wet-etch step in which the Ge-O bond of the SiGe oxide model Ge(OH)F2-OSiH3 is acid-hydrolyzed with aqueous H3O⁺, 3 further explicit waters, etchant at 1 mol/L, associative path | ωB97M-V/SMD//B3LYP-D4 (remark: this method missed its lab check; probably too high, as the hydronium must stay beside the bond) | Gibbs energy barrier at 25 °C (largest rise from the reactants or any minimum reached first): 50.9 kJ/mol | log10 of the Eyring rate per bond in s⁻¹ (25 °C, 1 mol/L of etchant): 3.9 | log10 of the second-order Eyring rate constant per bond in L mol⁻¹ s⁻¹ (25 °C, dilute limit): 3.9
Si–O bond cleavage by aqueous OH⁻ in the low-k organosilicate cluster model Si(CH3)(OH)2-OSiH3, 1 further explicit water, etchant at 1 mol/L, associative path | ωB97M-V/C-PCM//B3LYP-D4 (remark: this method missed its lab check; with so few waters the barrier may be far off) | Gibbs energy barrier at 25 °C (largest rise from the reactants or any minimum reached first): 46.8 kJ/mol | log10 of the Eyring rate per bond in s⁻¹ (25 °C, 1 mol/L of etchant): 4.6
Si-H bond of Si(OSiH3)(SiH3)2-H, a model cluster for native silicon oxide, oxidized by aqueous H2O2 with added HCl, 3 further explicit waters, etchant at 1 mol/L, its parts already together, an alternative to the lowest path found, one-step oxidation | PBE0-D3(BJ)/SMD//B3LYP-D4 (remark: this method missed its lab check) | Gibbs energy barrier at 25 °C (largest rise from the reactants or any minimum reached first): 109.3 kJ/mol
aqueous Ge–Ge hydrolysis of the germanium model cluster Ge(OH)F2–GeH3, 3 further explicit waters, in pure water, associative path | ωB97M-V/C-PCM//B3LYP-D4 (remark: this method missed its lab check; ωB97M-V's barriers for Ge and SiGe are far above those from measured etch rates) | Gibbs energy barrier at 25 °C (largest rise from the reactants or any minimum reached first): 185.5 kJ/mol | log10 of the Eyring rate per bond in s⁻¹ (25 °C, in pure water): -19.7
Si-N bond-breaking reaction in wet etching of silicon nitride by aqueous F⁻ (cluster model Si(NHSiH3)F2-NHSiH3), 3 further explicit waters, etchant at 1 mol/L, an alternative to the lowest path found, associative path | PBE0-D3(BJ)/SMD//B3LYP-D4 (remark: this method missed its lab check; ωB97M-V's Si-N barriers are far below those from measured etch rates) | Gibbs energy barrier at 25 °C (largest rise from the reactants or any minimum reached first): 65.7 kJ/mol
the aqueous cleavage of the Si-N bond of Si(NH2)3-N(SiH3)2 (a cluster model of silicon nitride) by H2O2 (keeping its O-O bond), 3 further explicit waters, etchant at 1 mol/L, associative path | ωB97M-V/C-PCM//B3LYP-D4 (remark: this method missed its lab check; probably overstates the barrier, as another protonated group would leave first; rough, as its top isn't a saddle; ωB97M-V's Si-N barriers are far below those from measured etch rates) | Gibbs energy barrier at 25 °C (largest rise from the reactants or any minimum reached first, even off the path): 83.7 kJ/mol | log10 of the Eyring rate per bond in s⁻¹ (25 °C, 1 mol/L of etchant): -1.9
the aqueous cleavage of the Al-As bond of Al(OH)2(H2O)-AsH2 (a cluster model of AlAs) by HCl, 3 further explicit waters, etchant at 1 mol/L, its parts already together, direct path with no adduct | LC-ωPBE-D3(BJ)/SMD//B3LYP-D4 (remark: this method missed its lab check; the metal has fewer neighbors than in many solids, so may react far more easily than its film; the metal may hold too few waters; ωB97M-V's barriers on metals are below measured ones) | Gibbs energy barrier at 25 °C (largest rise from the reactants or any minimum reached first, even off the path): 45.3 kJ/mol | log10 of the Eyring rate per bond in s⁻¹ (25 °C, 1 mol/L of preassociated etchant): 4.9
aqueous-phase Si–H hydrolysis by H2O in the Si(SiH3)3-H cluster model of Si, no further explicit waters, etchant at 1 mol/L, direct path with no adduct | ωB97M-V/SMD//B3LYP-D4 (remark: this method missed its lab check) | Gibbs energy barrier at 25 °C (largest rise from the reactants or any minimum reached first): 189.6 kJ/mol | log10 of the Eyring rate per bond in s⁻¹ (25 °C, in pure water): -20.4